Task: estimate the r²SCAN result for an O atom (bonded to 2 In and 2 Zn; 3.28 Å from the defect) at an O vacancy holding one H (charge +1; as H on metal; the missing O was bonded to 4 Zn; nearest metals Zn at 1.7 Å, Zn at 2.0 Å, Zn at 2.4 Å, Zn at 2.6 Å and Zn at 3.4 Å) in amorphous In-Zn-O with In:Zn = 1:3 (remark: not checked against measurements; a learned potential made the glass; includes a lasting rearrangement of the glass; without the cell's charged background, about 0.2 eV higher per unit of positive charge; with the core hole its sign may differ).
Answer: initial-state O 1s binding-energy shift (relative to its element's mean in the defect-free film) 0.18 eV and initial-state O 1s binding-energy shift (relative to the same atom without the defect) 0.10 eV

Task: estimate the r²SCAN result for an O atom (of a hydroxyl; neighbours Zn at 2.09 Å (which has 4 O), In at 2.28 Å (6 O), In at 2.52 Å (6 O); H at 0.977 Å; 0.98 Å from the defect) at interstitial H (charge +1; as a hydroxyl; nearest metals Zn at 2.4 Å, Zn at 2.6 Å, In at 2.7 Å, Ga at 3.0 Å and In at 3.0 Å) in non-crystalline InGaZnO₄ formed by cooling at 270 kelvin per picosecond (remark: not checked against measurements; a learned potential made the glass; includes a lasting rearrangement of the glass; without the cell's charged background, about 0.2 eV higher per unit of positive charge; with the core hole its sign may differ).
Answer: initial-state O 1s binding-energy shift (relative to its element's mean in the defect-free film) 0.36 eV and initial-state O 1s binding-energy shift (relative to the same atom without the defect) 0.58 eV